| Crystal | Space group | System | lab value | Theory | Result |
|---|---|---|---|---|---|
| Ba2Al9 | R-3c | - | - | r2SCAN | mass density 3.33 g/cm³; energy above the lowest-energy combination of other phases 83 meV per atom; atomization energy per atom 3.48 eV atom⁻¹; D(EF) 0.26 per eV per atom |
| Ta2ReAu | P4/mmm | - | - | r2SCAN | mass density 18.23 g/cm³; energy above the lowest-energy combination of other phases 37 meV per atom; atomization energy per atom 6.93 eV atom⁻¹; D(EF) 0.34 per eV per atom |
| Cu9O8(O2) | P-1 | - | - | r2SCAN+U+rVV10 | mass density 6.46 g/cm³; energy above the lowest-energy combination of other phases 65 meV per atom |
| KSmP2S6 | P2_1 | - | - | r2SCAN | mass density 3.02 g/cm³; energy above the lowest-energy combination of other phases -24 meV per atom |
| ZrGeSb | P4/nmm | - | - | r2SCAN | mass density 7.46 g/cm³; energy above the lowest-energy combination of other phases 2 meV per atom; atomization energy per atom 4.69 eV atom⁻¹; D(EF) 0.32 per eV per atom |
| LaCdAsO | R-3m | - | - | r2SCAN | mass density 6.62 g/cm³; energy above the lowest-energy combination of other phases 33 meV per atom; atomization energy per atom 4.66 eV atom⁻¹ |
| La2Ni3PdSb4 | P-4m2 | - | - | r2SCAN | mass density 8.17 g/cm³; energy above the lowest-energy combination of other phases 78 meV per atom; atomization energy per atom 4.34 eV atom⁻¹; D(EF) 0.38 per eV per atom |
| Zr2N3H2 | R-3m | - | - | r2SCAN+D4 | mass density 5.15 g/cm³; energy above the lowest-energy combination of other phases 68 meV per atom; D(EF) 0.15 per eV per atom |
| Co2Zn | I4/mmm | - | - | r2SCAN | mass density 8.77 g/cm³; energy above the lowest-energy combination of other phases 50 meV per atom; atomization energy per atom 3.63 eV atom⁻¹; D(EF) 0.52 per eV per atom |
| Hg3Ga2S6 | P2_1 | - | - | r2SCAN | mass density 5.92 g/cm³; energy above the lowest-energy combination of other phases 25 meV per atom; atomization energy per atom 2.73 eV atom⁻¹ |
| Y7Rh2Te2 | Imm2 | - | - | r2SCAN | mass density 6.04 g/cm³; energy above the lowest-energy combination of other phases -14 meV per atom; atomization energy per atom 4.99 eV atom⁻¹; D(EF) 0.66 per eV per atom |
| Cs3Li2CuSeS2 | P2_1/m | - | - | rev-vdW-DF2 | mass density 4.05 g/cm³; energy above the lowest-energy combination of other phases 33 meV per atom |
| W2N3 | P63/mmc | - | - | r2SCAN+rVV10 | mass density 12.22 g/cm³; energy above the lowest-energy combination of other phases 380 meV per atom; atomization energy per atom 6.48 eV atom⁻¹; D(EF) 0.37 per eV per atom |
| LiAg24Sr7F48 | Cmm2 | - | - | HSE06 | mass density 4.92 g/cm³; energy above the lowest-energy combination of other phases 40 meV per atom |
| TaW2Ge | P4/nmm | - | - | r2SCAN | mass density 15.96 g/cm³; energy above the lowest-energy combination of other phases 122 meV per atom; atomization energy per atom 6.99 eV atom⁻¹; D(EF) 0.33 per eV per atom |
| In4Sb2S9 | P-3c1 | - | - | r2SCAN | mass density 4.68 g/cm³; energy above the lowest-energy combination of other phases 82 meV per atom; atomization energy per atom 3.29 eV atom⁻¹ |
| MnIrAl2 | I4/mmm | - | - | r2SCAN | mass density 9.15 g/cm³; energy above the lowest-energy combination of other phases 30 meV per atom; atomization energy per atom 5.10 eV atom⁻¹; D(EF) 0.31 per eV per atom |
| V4Al2CN | P-3m1 | - | - | r2SCAN | mass density 5.05 g/cm³; energy above the lowest-energy combination of other phases 20 meV per atom; atomization energy per atom 5.52 eV atom⁻¹; D(EF) 0.56 per eV per atom |
| NaHoTi2O6 | Pm | without spin polarization | - | r2SCAN | mass density 5.77 g/cm³ |
| Cr4C3N | P-6m2 | - | - | PBEsol | mass density 6.73 g/cm³; energy above the lowest-energy combination of other phases -18 meV per atom; D(EF) 0.29 per eV per atom |
| OsNb3Mo2Te8 | P1 | - | - | r2SCAN+rVV10 | mass density 7.55 g/cm³; energy above the lowest-energy combination of other phases 80 meV per atom; atomization energy per atom 4.70 eV atom⁻¹; D(EF) 0.30 per eV per atom |
| Ir3Pt2Bi2Sb4 | P-3m1 | - | - | r2SCAN+D4 | mass density 13.07 g/cm³; energy above the lowest-energy combination of other phases 54 meV per atom; D(EF) 0.39 per eV per atom |
| WCoSi | Ama2 | - | - | r2SCAN | mass density 12.52 g/cm³; energy above the lowest-energy combination of other phases -67 meV per atom; atomization energy per atom 6.17 eV atom⁻¹; D(EF) 0.22 per eV per atom |
| Na2CaMo6Se8 | P1 | - | - | r2SCAN | mass density 5.74 g/cm³; energy above the lowest-energy combination of other phases 42 meV per atom; atomization energy per atom 4.34 eV atom⁻¹ |
| RbCuTiO3 | Cmcm | - | - | r2SCAN+rVV10 | mass density 3.99 g/cm³; energy above the lowest-energy combination of other phases 66 meV per atom; atomization energy per atom 5.35 eV atom⁻¹ |
| Fe2O3 | Cmcm | - | Fe2O3 (R-3c): density = 5.1 g/cm³ (293 K), cohesive energy = 5.04 eV per atom (heats of formation) | r2SCAN | mass density 3.83 g/cm³; energy above the lowest-energy combination of other phases 94 meV per atom; atomization energy per atom 5.16 eV atom⁻¹ |
| Cd7GaP16 | P1 | - | - | r2SCANh | mass density 4.07 g/cm³ |
| Cu3Pt3Ru4Ir2O24 | Immm | - | - | r2SCAN | mass density 8.61 g/cm³; energy above the lowest-energy combination of other phases 3 meV per atom; atomization energy per atom 4.65 eV atom⁻¹; D(EF) 0.31 per eV per atom |
| Ca2CdO3 | P-3m1 | - | - | r2SCAN+rVV10 | mass density 4.99 g/cm³; energy above the lowest-energy combination of other phases 3 meV per atom; atomization energy per atom 5.02 eV atom⁻¹ |
| B2ONF | Cmcm | - | - | r2SCAN+rVV10 | mass density 2.31 g/cm³; energy above the lowest-energy combination of other phases 76 meV per atom; atomization energy per atom 6.39 eV atom⁻¹ |
| ZnGa5HfN7 | P1 | - | - | r2SCAN | mass density 6.85 g/cm³; atomization energy per atom 4.70 eV atom⁻¹ |
| TbCrSi | P-62m | - | - | r2SCAN | mass density 6.69 g/cm³; energy above the lowest-energy combination of other phases 49 meV per atom; D(EF) 0.24 per eV per atom |